{"compound": "Ba₄GaHg₃", "space_group": "Pmm2, No. 25", "method": "PBEsol", "formation energy [eV per atom]": -0.48}
{"compound": "AsB₂P", "space_group": "P4̄m2, No. 115", "system": "(4,4) superlattice", "method": "r2SCAN", "hole mass (harmonic mean over directions) [m_e]": 0.264, "median energy of the optical transitions [eV]": 6.230}
{"compound": "Ge₄La₂NiPt", "space_group": "C2/m, No. 12", "system": "(2,2) superlattice", "method": "SevenNet-l3i5 (machine-learned potential)", "formation energy [eV per atom]": -0.88}
{"compound": "Rh₃Sn", "space_group": "Pm3̄m, No. 221", "method": "LAK", "remark": "doubtful: it includes the strain energy of another functional's geometry", "formation energy [eV per atom]": -0.20}